DFT results

Cu₁₀ScSr (space group P6/mmm, no. 191), -3% uniaxial strain parallel to [0001] | DFT-PBE | average strain perpendicular to the loading direction 0.994 %
Cu₂Co₂PtIr (space group P3m1, no. 156), +1.5% uniaxial strain parallel to [0001] | DFT-PBEsol | average strain perpendicular to the loading direction -0.284 %
Cu₂SSe (space group P3m1, no. 156), -1% uniaxial strain parallel to [112̄0] | rev-vdW-DF2 | average strain perpendicular to the loading direction 0.353 %
In₂EuSi₂ (space group P4mm, no. 99), +2.4% uniaxial strain parallel to [001] | DFT-PBEsol | average strain perpendicular to the loading direction -0.423 %
Nowotny–Juza ZnLiP, +1% uniaxial strain parallel to [001] | DFT-PBEsol (remark: doubtful) | average strain perpendicular to the loading direction -0.249 %
Zr₃Si₃N₈ (space group R3̄m, no. 166), +1% uniaxial strain parallel to [112̄0] | DFT-PBEsol | average strain perpendicular to the loading direction -0.340 %
Ir₄KO₈ (space group I4/m, no. 87), +1% uniaxial strain parallel to [001] | DFT-PBE | average strain perpendicular to the loading direction -0.330 %
Zn2SSe (space group R3m), +0.8% uniaxial strain along [0001] | DFT-PBEsol | average strain perpendicular to the loading direction -0.201 %
L10 FeNi (space group P4/mmm, no. 123), -1.5% uniaxial strain parallel to [001] | DFT-PBE | average strain perpendicular to the loading direction 0.500 %
CaNa₂OF₂ (space group P4/mmm, no. 123), +0.5% uniaxial strain parallel to [001] | DFT-PBE | average strain perpendicular to the loading direction -0.133 %
V₄CP₂ (space group P6̄2m, no. 189), -4.5% uniaxial strain parallel to [112̄0] | DFT-PBE | average strain perpendicular to the loading direction 1.321 %
Pd₁₀YNa (space group P6/mmm, no. 191), -1.6% uniaxial strain parallel to [0001] | DFT-PBEsol | average strain perpendicular to the loading direction 0.541 %
Ni₂BaPAs (space group P4mm, no. 99), -0.8% uniaxial strain parallel to [110] | DFT-PBE | average strain perpendicular to the loading direction 0.314 %
GaSc₂N₃ (space group I4/mmm, no. 139), -3.6% uniaxial strain parallel to [001] | DFT-PBEsol | average strain perpendicular to the loading direction 1.162 %
GaIn₃Sc₂N₆ (space group P4mm, no. 99), +2.4% uniaxial strain parallel to [001] | DFT-PBE | average strain perpendicular to the loading direction -0.642 %
chalcopyrite BeSiN₂, +2.4% uniaxial strain parallel to [001] | DFT-PBE | average strain perpendicular to the loading direction -0.677 %
Fe₂SeTe (space group P4/nmm, no. 129), +1% uniaxial strain parallel to [110] | PBE+D3(BJ) | average strain perpendicular to the loading direction -0.264 %
KMo2AgC2 (space group P-6m2), -0.75% uniaxial strain along [0001] | DFT-PBE | average strain perpendicular to the loading direction 0.149 %
Sn₂ZnCdO₆ (space group R3, no. 146), +2.25% uniaxial strain parallel to [0001] | DFT-PBEsol | average strain perpendicular to the loading direction -0.480 %
Cd₂SSe (space group P3m1, no. 156), -0.75% uniaxial strain parallel to [0001] | DFT-PBE | average strain perpendicular to the loading direction 0.232 %
GaSe (space group I4/mcm), +2.4% uniaxial strain along [110] | DFT-r2SCAN | average strain perpendicular to the loading direction -0.471 %
Ga₃InSe₄ (space group P3m1, no. 156), +1.5% uniaxial strain parallel to [112̄0] | PBE+D3(BJ) | average strain perpendicular to the loading direction -0.385 %
NiAs-type SnAu, -2% uniaxial strain parallel to [11̄00] | DFT-PBE | average strain perpendicular to the loading direction 0.871 %
Co2NiSi6 (space group I4/mmm), -1% uniaxial strain along [110] | DFT-PBE | average strain perpendicular to the loading direction 0.378 %
GaInZn₃O₆ (space group R3m, no. 160), +2% uniaxial strain parallel to [0001] | DFT-PBE | average strain perpendicular to the loading direction -0.581 %
SnCdPAs (space group R3m, no. 160), -0.8% uniaxial strain parallel to [0001] | DFT-PBEsol | average strain perpendicular to the loading direction 0.220 %
Cd3Zn5S8 (space group P3m1), +3% uniaxial strain along [1-100] | DFT-r2SCAN | average strain perpendicular to the loading direction -0.899 %
AlNb₄C₃ MAX phase, +1.5% uniaxial strain parallel to [11̄00] | DFT-PBEsol | average strain perpendicular to the loading direction -0.377 %
Cd2AsCl (space group P3m1), -2% uniaxial strain along [0001] | DFT-PBEsol | average strain perpendicular to the loading direction 0.361 %
tetragonal BaTiO3 (space group P4mm), -2.4% uniaxial strain along [110] | DFT-PBEsol | average strain perpendicular to the loading direction 0.932 %
Cu₃Ni₂ (space group R3̄m, no. 166), +3% uniaxial strain parallel to [0001] | DFT-PBEsol | average strain perpendicular to the loading direction -0.692 %
Ru₂CaSrO₆ (space group I4̄2m, no. 121), -1.5% uniaxial strain parallel to [110] | DFT-PBEsol | average strain perpendicular to the loading direction 0.369 %